Simulation summary

compound & case & method & remark & initial-state contribution to the O 1s binding energy shift from the average over O atoms in the defect-free film [eV] & initial-state O 1s core-level binding energy shift relative to the same atom in the defect-free structure [eV] \\
\hline
amorphous form of InGaZnO$_4$ & O atom (bonded to 2 Ga and 1 Zn; 3.01 Å from the defect) at interstitial H (charge -1; as H on metal; nearest metals Zn at 1.7 Å, Zn at 1.8 Å, Ga at 3.0 Å, Ga at 3.0 Å and Zn at 3.2 Å) & r2SCAN meta-GGA & not checked against measurements; a learned potential made the glass; usually not the lowest form at this charge; without the cell's charged background, about 0.2 eV higher per unit of positive charge; with the core hole its sign may differ & -0.15 & -0.06 \\
amorphous Ga-Zn-O with Ga:Zn = 2:1 & O atom (bonded to 1 Ga and 2 Zn; 3.88 Å from the defect) at interstitial H (charge -1; as a hydroxyl; nearest metals Zn at 2.6 Å, Zn at 2.6 Å, Zn at 2.6 Å, Zn at 2.7 Å and Zn at 2.7 Å) & r2SCAN meta-GGA & not checked against measurements; a learned potential made the glass; metals trap two of the electrons, and in HSE06 such forms are almost never as stable as charge +1; includes a lasting rearrangement of the glass; without the cell's charged background, about 0.2 eV higher per unit of positive charge; with the core hole its sign may differ & -0.46 & -0.25 \\
a-In–Ga–Zn–O with cation ratio In:Ga:Zn = 4:2:3 & O atom (bonded to 1 Ga and 2 Zn; 2.03 Å from the defect) at an O vacancy (charge +2; the missing O was bonded to 1 In, 1 Ga and 1 Zn; nearest metals Zn at 2.1 Å, Ga at 2.4 Å, In at 2.5 Å, In at 3.0 Å and Zn at 3.0 Å) & r2SCAN meta-GGA & not checked against measurements; a learned potential made the glass; without the cell's charged background, about 0.2 eV higher per unit of positive charge; with the core hole its sign may differ & 0.01 & 0.14 \\
a-In–Ga–Zn–O with cation ratio In:Ga:Zn = 2:1:1 & O atom (bonded to 2 In and 2 Zn; 2.43 Å from the defect) at interstitial H (charge -1; as H on metal; nearest metals Zn at 1.7 Å, In at 2.0 Å, Ga at 2.7 Å, In at 3.2 Å and In at 3.3 Å) & r2SCAN meta-GGA & not checked against measurements; a learned potential made the glass; usually not the lowest form at this charge; without the cell's charged background, about 0.2 eV higher per unit of positive charge; with the core hole its sign may differ & -0.37 & -0.26 \\
amorphous In-Ga-O with In:Ga = 1:1 & O atom (bonded to 2 In and 2 Ga; 3.13 Å from the defect) at an O vacancy (charge +2; the missing O was bonded to 2 In and 1 Ga; nearest metals Ga at 2.5 Å, In at 2.5 Å, In at 2.6 Å, Ga at 2.7 Å and In at 3.4 Å) & r2SCAN meta-GGA & not checked against measurements; a learned potential made the glass; without the cell's charged background, about 0.2 eV higher per unit of positive charge; with the core hole its sign may differ & -0.02 & -0.17 \\
amorphous In-Ga-Zn oxide (In:Ga:Zn = 1:4:1) & O atom (bonded to 2 Ga and 1 Zn; 3.28 Å from the defect) at interstitial H (charge -1; as a hydroxyl; nearest metals Ga at 2.4 Å, In at 2.4 Å, Ga at 2.6 Å, Ga at 2.7 Å and Ga at 3.3 Å) & r2SCAN meta-GGA & not checked against measurements; a learned potential made the glass; metals trap two of the electrons, and in HSE06 such forms are almost never as stable as charge +1; includes a lasting rearrangement of the glass; without the cell's charged background, about 0.2 eV higher per unit of positive charge; with the core hole its sign may differ & 0.49 & 0.28 \\
amorphous In-Zn-O with In:Zn = 1:1 & O atom (bonded to 2 In and 1 Zn; 3.34 Å from the defect) at interstitial H (charge +1; as a hydroxyl; nearest metals Zn at 2.5 Å, Zn at 2.5 Å, In at 2.8 Å, In at 2.9 Å and In at 3.1 Å) & r2SCAN meta-GGA & not checked against measurements; a learned potential made the glass; without the cell's charged background, about 0.2 eV higher per unit of positive charge; with the core hole its sign may differ & -0.12 & 0.11 \\
amorphous In-Zn oxide (In:Zn = 1:3) & O atom (bonded to 2 In and 2 Zn; 3.52 Å from the defect) at interstitial H (charge +1; as a hydroxyl; nearest metals Zn at 2.4 Å, Zn at 2.5 Å, Zn at 2.6 Å, In at 2.7 Å and Zn at 2.8 Å) & r2SCAN meta-GGA & not checked against measurements; a learned potential made the glass; includes a lasting rearrangement of the glass; without the cell's charged background, about 0.2 eV higher per unit of positive charge; with the core hole its sign may differ & 0.17 & 0.26 \\
amorphous In-Ga-Zn oxide (In:Ga:Zn = 5:1:3) & O atom (bonded to 2 In and 1 Zn; 3.50 Å from the defect) at interstitial H (charge -1; as a hydroxyl; nearest metals Zn at 2.7 Å, In at 2.8 Å, In at 2.8 Å, In at 2.8 Å and Zn at 2.9 Å) & r2SCAN meta-GGA & not checked against measurements; a learned potential made the glass; it may ionize in a larger cell; metals trap two of the electrons, and in HSE06 such forms are almost never as stable as charge +1; includes a lasting rearrangement of the glass; without the cell's charged background, about 0.2 eV higher per unit of positive charge; with the core hole its sign may differ & -0.39 & -0.02 \\
amorphous Ga-Zn-O with Ga:Zn = 1:1 & O atom (bonded to 2 Ga and 1 Zn; 2.01 Å from the defect) at an O vacancy (charge +2; the missing O was bonded to 1 Ga and 3 Zn; nearest metals Ga at 2.1 Å, Zn at 2.2 Å, Zn at 2.2 Å, Zn at 2.2 Å and Ga at 3.0 Å) & r2SCAN meta-GGA & not checked against measurements; a learned potential made the glass; includes a lasting rearrangement of the glass; without the cell's charged background, about 0.2 eV higher per unit of positive charge; with the core hole its sign may differ & 0.40 & 0.41 \\
amorphous In-Ga-Zn oxide (In:Ga:Zn = 2:1:2) & O atom (bonded to 3 In and 1 Ga; 3.97 Å from the defect) at interstitial H (charge +1; as a hydroxyl; nearest metals Zn at 2.4 Å, In at 2.5 Å, Ga at 2.5 Å, Ga at 2.5 Å and Zn at 2.6 Å) & r2SCAN meta-GGA & not checked against measurements; a learned potential made the glass; without the cell's charged background, about 0.2 eV higher per unit of positive charge; with the core hole its sign may differ & 0.05 & -0.05 \\
amorphous In-Ga-Zn oxide (In:Ga:Zn = 1:3:2) & O atom (bonded to 1 In, 1 Ga and 1 Zn; 2.75 Å from the defect) at interstitial H (charge -1; as a hydroxyl; nearest metals Zn at 2.4 Å, Zn at 2.5 Å, Ga at 2.5 Å, Zn at 2.8 Å and In at 3.1 Å) & r2SCAN meta-GGA & not checked against measurements; a learned potential made the glass; metals trap two of the electrons, and in HSE06 such forms are almost never as stable as charge +1; includes a lasting rearrangement of the glass; without the cell's charged background, about 0.2 eV higher per unit of positive charge; with the core hole its sign may differ & -0.42 & -0.16 \\
a-In–Ga–Zn–O with cation ratio In:Ga:Zn = 2:3:1 & O atom (neighbours Ga at 1.81 Å (which has 4 O), Ga at 1.87 Å (3 O), In at 2.24 Å (5 O); 2.45 Å from the defect) at an O vacancy holding one H (charge +1; as H on metal; the missing O was bonded to 2 In and 1 Ga; nearest metals Ga at 1.7 Å, In at 2.1 Å, In at 3.3 Å, In at 3.5 Å and Ga at 3.6 Å) & r2SCAN meta-GGA & not checked against measurements; a learned potential made the glass; without the cell's charged background, about 0.2 eV higher per unit of positive charge; with the core hole its sign may differ & 0.30 & 0.31 \\
a-In–Ga–Zn–O with cation ratio In:Ga:Zn = 1:3:6 & O atom (bonded to 1 Ga and 3 Zn; 3.21 Å from the defect) at interstitial H (charge -1; as H on metal; nearest metals Zn at 1.7 Å, Zn at 1.7 Å, Ga at 2.6 Å, Zn at 2.7 Å and Ga at 3.0 Å) & r2SCAN meta-GGA & not checked against measurements; a learned potential made the glass; usually not the lowest form at this charge; without the cell's charged background, about 0.2 eV higher per unit of positive charge; with the core hole its sign may differ & -0.04 & -0.07 \\
amorphous form of In$_2$O$_3$ & O atom (bonded to 3 In; to 4 In without the defect; 2.91 Å from the defect) at an O vacancy holding one H (charge +1; as H on metal; the missing O was bonded to 4 In; nearest metals In at 2.2 Å, In at 2.2 Å, In at 2.4 Å, In at 2.6 Å and In at 3.6 Å) & r2SCAN meta-GGA & not checked against measurements; a learned potential made the glass; includes a lasting rearrangement of the glass; without the cell's charged background, about 0.2 eV higher per unit of positive charge; with the core hole its sign may differ & 0.16 & -0.04 \\
a-In–Ga–Zn–O with cation ratio In:Ga:Zn = 3:1:2 & O atom (bonded to 2 In, 1 Ga and 1 Zn; 2.71 Å from the defect) at an O vacancy (charge +2; the missing O was bonded to 2 In and 1 Ga; nearest metals In at 2.2 Å, In at 2.5 Å, Ga at 3.0 Å, Ga at 3.1 Å and In at 3.3 Å) & r2SCAN meta-GGA & not checked against measurements; a learned potential made the glass; includes a lasting rearrangement of the glass; without the cell's charged background, about 0.2 eV higher per unit of positive charge; with the core hole its sign may differ & 0.44 & 0.48 \\